Computed values

formula & space group & case & theory & density of states within about 0.4 eV of the Fermi energy [states/eV per atom] \\
\hline
rhombohedral La$_{4}$Sn$_{3}$ & R$\bar{3}$, No. 148 & same cell size and shape as La$_{4}$Zn$_{3}$ & r2SCAN+SOC & 0.646 \\